Crystal; Space group; Functional; Remark; Bulk modulus [GPa]
BaPbTe2; R-3m, rhombohedral; GGA-PBEsol; -; 38
Hg3Mg3Se5Te; P3m1, trigonal; GGA-PBEsol; -; 47
ScInCO; R-3m, rhombohedral; GGA-PBEsol; -; 148
BaRh2Zn3; P6/mmm, hexagonal; HSE06; -; 84
Cd2SnPbAs4; I-42m, tetragonal; PET-MAD-S 1.6 (machine-learned potential); -; 52
Sc2O2Te; P-3m1; SevenNet-0 (machine-learned potential); -; 82
ScInSe2; P63/mmc; MACE-MPA-0 (machine-learned potential); -; 34
CdHgZn2Te4; Cm, monoclinic; B3LYP; -; 38
TiSi5C6; P3m1, trigonal; HSE06; -; 220
Sc2AlN3; Pmmn; GGA-PBEsol; -; 225
Cs2AuScH6; Cm, monoclinic; PET-OMat-S (machine-learned potential); -; 12
TiRu7; Cmm2; GGA-PBEsol; -; 312
MnFeCo2Ni8; Fmm2, orthorhombic; MEAM (force field); -; 189
Sr2ZnO3; Immm, orthorhombic; BEEF-vdW; -; 87
Na3H2F; P-3m1, trigonal; vdW-DF-cx; -; 29
BaIrAsO6; P312, trigonal; SOGGA; -; 108
Mg2B2C; C2/m, monoclinic; HSE06; doubtful; 77
HfTi2Ga; Pmmm, orthorhombic; HSE06; -; 117
TiTaC; R3m, rhombohedral; GGA-PBEsol; -; 198
HfCuAg; I4mm, tetragonal; GGA-PBEsol; -; 143
Cs2Na2Cd2Te3Se; C2; GGA-PBEsol; -; 18
Ca3YPt4Cd2; C2, monoclinic; PET-OMAD-S (machine-learned potential); -; 86
Y2CuZnP2O2; P-4m2, tetragonal; HSE06; -; 89
AsSeCl; R3m; PET-OMAD-S+D3(BJ) (machine-learned potential); -; 34